DFT results

| Formula | Space group | Case | Theory | Remark | Result |
|---|---|---|---|---|---|
| trigonal In$_3$Ti$_2$AlO$_9$ | P$\bar{3}$m1, no. 164 | - | GGA-PBE | - | mean atomic volume 11.6 Å^3/atom |
| NbCoCu | Imma | +2.4% uniaxial strain along [001] | PET-OMat-S (machine-learned potential) | - | mean atomic volume 13.4 Å^3/atom |
| VZrC2 | P4/mmm | on the lattice of HfZrC2 | GGA-PBE | - | c$_{12}$ 30.99 GPa; c$_{13}$ 59.73 GPa; c$_{33}$ 234.9 GPa; c$_{44}$ 130.9 GPa; highest spin moment of any atom 0.280 Bohr magnetons; direction-averaged Drude plasma frequency 4.018 eV |
| Li4AgCl5 | Immm | - | PET-OMat-S (machine-learned potential) | without LO-TO splitting | maximum zone-center phonon frequency (no LO-TO splitting) 336 cm-1 |
| orthorhombic WMoS$_3$Te | Imm2, no. 44 | -1.5% biaxial strain parallel to (010) | PBE+D3(BJ) | - | unit cell dimension a 3.187 Å; unit cell dimension b 25.82 Å; unit cell dimension c 5.475 Å; mass density 7.426 g/cc; mean NN distance 2.446 Å; min. Mo–1NN distance 2.396 Å |
| rhombohedral Nb$_4$CrCN$_4$ | R3m, no. 160 | - | r2SCAN+rVV10 | - | DOS within ~0.2 eV of E$_F$ 0.360 states/eV per atom; spin polarization P close to the Fermi level -6.70 %; highest spin moment of any atom 2.376 Bohr magnetons |
| trigonal Ge$_3$Si$_5$C$_4$ | P3m1, no. 156 | at p = 4.5 GPa | GFN1-xTB (tight binding) | - | DOS within ~0.4 eV of E$_F$ 0.281 states/eV per atom |
| rhombohedral CsAuF$_2$ | R$\bar{3}$m, no. 166 | - | PBEsol+U | doubtful: the gap is so narrow that the bands may be inverted | hole conductivity effective mass (directional harmonic mean) 1.806 mₑ |
| WSSe | - | 2D sheet, -1.5% equibiaxial in-plane strain | GGA-PBEsol | doubtful | E$_{vac}$ − E$_{CBM}$ 4.03 eV |
| trigonal BeCd$_3$S$_2$Se$_2$ | P3m1, no. 156 | +1% biaxial strain parallel to (11$\bar{2}$0) | GGA-PBEsol | - | lattice strain Δd/d$_0$ of the (11$\bar{2}$0) planes -1.115 % |
| trigonal SbBN$_2$ | P3m1, no. 156 | - | rev-vdW-DF2 | - | mass density 5.115 g/cc; mean NN distance 1.818 Å; unit cell dimension a 2.872 Å; unit cell dimension c 21.89 Å |
| RuAu4 | R-3m | +1.5% biaxial strain in the (0001) plane | GGA-PBE | - | magnetic moment 0.22 μB/atom |